DFT results

a-In–Ga–Zn–O with cation ratio In:Ga:Zn = 4:1:1, In atom (bonded to 5 O; to 6 O without the defect; 2.65 Å from the defect) at an O vacancy holding one H (charge +1; as H on metal; the missing O was bonded to 3 In and 1 Ga; nearest metals In at 2.1 Å, Ga at 2.2 Å, In at 2.3 Å, In at 2.7 Å and Zn at 3.0 Å)
functional: r2SCAN
remark: such values missed their lab check, which had only other elements; a learned potential made the glass
quadrupole coupling C_Q of ¹¹⁵In: -234 MHz
field-gradient asymmetry η: 0.26

Si$_{3}$Ge:Ga (P-4m2, [Ga] = 7.5×10²⁰ cm⁻³, 2.08% of Si sites), ordered alloy, periodic array of neutral dopants, site beside 2 Si and 2 Ge, at the undoped r2SCAN lattice, site symmetry mm2, no spin-orbit coupling
functional: HSE06 on r2SCAN geometries
remark: this method missed its lab check; another form is close in energy, and other methods may prefer it
calculated change in the band gap on doping (between the host-like band edges): -0.096 eV

monoclinic HfO$_{2}$, gold interstitial (Au$_\text{i}$), spin state with total moment 0 μB for defect charge +1 and 1 μB for defect charge 0
functional: r2SCAN + one-dimensional multiphonon theory with HSE06 coupling
remark: one charge is never the lowest (negative U); from an extrapolated curve; near or past the s-wave limit, so it only shows fast capture; such values missed their lab check badly, and real capture can be far faster
direct multiphonon capture cross-section at 300 K (electron capture at charge +1): 3e-13 cm²

Mo adatom on Pt(111)
functional: transition-state theory on PBEsol with r2SCAN+rVV10's prefactor
remark: the same calculation in r2SCAN+rVV10 missed its lab check on barriers
rate per path of hopping in the easiest direction (25 °C): 580000 s⁻¹
rate per path of hopping in the easiest direction (100 °C): 1.6e+07 s⁻¹
rate per path of hopping in the easiest direction (250 °C): 7.1e+08 s⁻¹
rate per path of hopping in the easiest direction (400 °C): 5.8e+09 s⁻¹